DFT results

(101) surface of α-cristobalite SiO$_2$ with 4.9 Q³ silanols per nm², reaction O-Si(SiCl3)(OH)2* + H2O → O-Si(OH)3* + SiHCl3 (co-reactant's ligand exchange; following O-H* + Si2Cl6 → O-Si(SiCl3)Cl2* + HCl and then O-Si(SiCl3)Cl2* + H2O → O-Si(SiCl3)Cl(OH)* + HCl and then O-Si(SiCl3)Cl(OH)* + H2O → O-Si(SiCl3)(OH)2* + HCl; the grafted Si is bonded to one O of the surface; SiCl3 = trichlorosilyl), simulation box cross-sectional area: 1.63 nm2 by rev-vdW-DF2//r²SCAN+rVV10 (remark: not checked against measurements) → adsorption energy before reaction (negative if bound) -0.75 eV, reaction energy (from the separated reactants to the separated products) -0.85 eV, reaction energy (from the separated reactants to the separated products, at the best site found) -1.05 eV, reaction energy (from the separated reactants to the adsorbed products, before desorption) -1.36 eV, desorption energy of the gaseous product 0.52 eV